{"compound": "CdS2Zn", "space_group": "R3m, rhombohedral", "method": "Stillinger-Weber (force field)", "volume [Å³ per atom]": 22.2}